compound	symmetry	method	result
intermetallic Y₂MgRu	P4/mmm, No. 123	r2SCAN	shortest Y–Ru distance 2.93 Å; distance between nearest magnesium atoms 3.44 Å
C₁₃H₁₉N₅O₃	P1̄, No. 2	r²SCAN+rVV10 shifted to the HSE06 gap	RI (long-wavelength limit) 1.66; electronic contribution to the dielectric constant 2.75; refractive index n (λ = 589 nm) 1.68; optical anisotropy Δn in the long-wavelength limit 0.260; birefringence at 589 nm 0.285; Abbe no. 35
scandium titanium manganese silicide (Sc₂TiMnSi₂)	P4̄m2, No. 115	r2SCAN	orbital-resolved DOS at EF for Sc 3d (eV⁻¹ per Sc atom) 0.67; orbital-resolved DOS at EF for Ti 3d (eV⁻¹ per Ti atom) 0.75; orbital-resolved DOS at EF for Mn 3d (eV⁻¹ per Mn atom) 0.55; orbital-resolved DOS at EF for Si 3p (eV⁻¹ per Si atom) 0.12
BeSnP2	I-42d	r2SCAN	average atomic basin volume of beryllium from Bader analysis 2.4 Å3; average atomic basin volume of tin from Bader analysis 21.2 Å3; average atomic basin volume of phosphorus from Bader analysis 28.0 Å3
ordered Hf₁.₅Zr₀.₅Si	Fmm2, No. 42	r2SCAN	shear modulus of elasticity 106 GPa; elastic modulus 255 GPa; Poisson's ratio σ 0.20; density ρ 10.1 g cm⁻³; bulk modulus under hydrostatic loading 144 GPa; universal anisotropic index 0.11
FrSbTeO₆	Imma, No. 74	r2SCAN	V/N 15.0 Å^3/atom
C₇H₁₆N₈O₄S₂	C2, No. 5	r²SCAN+rVV10 shifted to the HSE06 gap	RI (long-wavelength limit) 1.75; electronic contribution to the dielectric constant 3.08; refractive index n (λ = 589 nm) 1.79; optical anisotropy Δn in the long-wavelength limit 0.211; birefringence at 589 nm 0.234; Abbe no. 26
TiSe2	R-3m	r²SCAN+rVV10	width of the energy range where the principal components of Re ε differ in sign 0.06 eV; mean imaginary part of the interband dielectric function from 800 to 2500 nm 14
PaCs₂Br₅Cl	I4mm, No. 107	r²SCAN+rVV10	VB1–VB2 splitting in the spin channel of the VBM 2.39 eV; absolute energy difference between the majority- and minority-spin VBMs 2.41 eV
barium silver telluride (Ba₄Ag₃Te)	Pm, No. 6	r2SCAN	V/N 37.6 Å^3/atom
lithium titanium bromide (LiTiBr₄)	P2/m, No. 10	r²SCAN+U+rVV10	valence-band density-of-states effective mass 10 m_0; Nv at room temperature 7.9e+20 cm⁻³; VB1–VB2 splitting in the spin channel of the VBM 0.73 eV
ZnCd₂AsI₃	Pm, No. 6	r²SCAN with spin–orbit coupling	valence-band spin splitting 0.00 meV; valence-band spin-splitting strength αv 0.25 eV Å; spin splitting ΔCB 0.00 meV; spin-splitting coefficient α for conduction electrons 0.26 eV Å
lanthanum gadolinium zirconium oxide (La₃GdZr₄O₁₄)	R3̄m, No. 166	r2SCAN	volume magnetization μ0M 0.26 T
La6Cu6O17	C2/m	r2SCAN	orbital-resolved DOS at EF for La 5d (eV⁻¹ per La atom) 0.010; orbital-resolved DOS at EF for La 4f (eV⁻¹ per La atom) 0.007; orbital-resolved DOS at EF for Cu 3d (eV⁻¹ per Cu atom) 0.27; orbital-resolved DOS at EF for O 2p (eV⁻¹ per O atom) 0.12
C₂₄H₁₀N₂Na₂O₁₈Zn₄	C2/m, No. 12	r²SCAN+rVV10 shifted to the HSE06 gap	optical absorption edge at 1 μm⁻¹ (direct transitions only) 4.44 eV; theoretical absorption onset relative to the band gap 0.07 eV; optical absorption edge at 10 μm⁻¹ (direct transitions only) 4.76 eV; direct contribution to the absorption coefficient at 589 nm 0.00 per μm; ideal solar cell efficiency for a 0.5 μm thick absorber with direct absorption only 0.0 %
intermetallic Nb₆NiRu	Pm3̄, No. 200	r2SCAN	Re(ε) at 633 nm -9.5; ε2 at 633 nm 39